Simulation summary

r²SCAN run on low-density amorphous InGaZnO₄ (5.24 g/cm³), Ga atom (bonded to 4 O; 2.79 Å from the defect) at an O vacancy (charge +2; the missing O was bonded to 1 In, 1 Ga and 1 Zn; nearest metals In at 2.2 Å, Zn at 2.7 Å, Ga at 2.8 Å, Zn at 3.0 Å and Zn at 3.2 Å) (remark: such values missed their lab check; a learned potential made the glass) finished: ⁷¹Ga quadrupole coupling constant (C_Q) = 29.3 MHz, EFG tensor asymmetry = 0.54